formula  space group  system  functional  remark  result
Ba2TiTaO6  P4/mmm  -  GGA-PBEsol  -  D(E) averaged from about 0.2 eV below to about 0.2 eV above E<sub>F</sub> 0.230 states/eV per atom
Al-Cu compound AlCu  P2<sub>1</sub>/m, No. 11  -1% isotropic strain within the (010) plane  GGA-PBEsol  -  D(E) averaged from about 0.2 eV below to about 0.2 eV above E<sub>F</sub> 0.202 states/eV per atom; mean biaxial stress (tension positive) -2.282 GPa
sodium copper arsenide NaCuAs  P6<sub>3</sub>/mmc, No. 194  -  DFT-LDA  -  D(E) averaged from about 0.2 eV below to about 0.2 eV above E<sub>F</sub> 0.614 states/eV per atom
LaIr3Si2  P6/mmm  -  r²SCAN  -  D(E) averaged from about 0.2 eV below to about 0.2 eV above E<sub>F</sub> 0.299 states/eV per atom
body-centered cubic tungsten  -  -  rSCAN  doubtful  D(E) averaged from about 0.2 eV below to about 0.2 eV above E<sub>F</sub> 0.406 states/eV per atom
Ni<sub>2</sub>Ge (dinickel germanide)  P6<sub>3</sub>/mmc, No. 194  at 3 GPa  LAK  -  D(E) averaged from about 0.2 eV below to about 0.2 eV above E<sub>F</sub> 0.554 states/eV per atom
Nb-Rh compound NbRh  P4/mmm, No. 123  -  GGA-PBE  -  D(E) averaged from about 0.2 eV below to about 0.2 eV above E<sub>F</sub> 0.847 states/eV per atom; ⟨v<sub>F</sub>⟩ 5.895 10⁵ m/s; Drude ħω_p (rms average over x, y and z) 7.459 eV; in-plane Drude plasma frequency 7.401 eV; c-axis Drude plasma frequency 7.574 eV; directionally averaged resistivity–mean free path product 5.799 10⁻¹⁶ Ω m²
iron nickel phosphide FeNiP  Pm, No. 6  +2% equibiaxial strain in (010), other strain components zero  GGA-PBEsol  doubtful  D(E) averaged from about 0.2 eV below to about 0.2 eV above E<sub>F</sub> 0.492 states/eV per atom; electron spin polarization in an energy window around E<sub>F</sub> -56.43 %
scandium iron antimonide Sc<sub>6</sub>FeSb<sub>2</sub>  P-62m, No. 189  -3% isotropic strain within the (0001) plane  r2SCAN+rVV10  -  D(E) averaged from about 0.2 eV below to about 0.2 eV above E<sub>F</sub> 0.841 states/eV per atom
TaN  P63mc  -  GGA-PBE  -  D(E) averaged from about 0.2 eV below to about 0.2 eV above E<sub>F</sub> 0.196 states/eV per atom
CGeSi<sub>4</sub>  P3m1, No. 156  -  RPBE  doubtful  D(E) averaged from about 0.2 eV below to about 0.2 eV above E<sub>F</sub> 0.090 states/eV per atom
La-Ag-Al compound LaAgAl<sub>3</sub>  I4mm, No. 107  in the unit cell of LaCuAl<sub>3</sub>  rev-vdW-DF2  -  D(E) averaged from about 0.2 eV below to about 0.2 eV above E<sub>F</sub> 0.268 states/eV per atom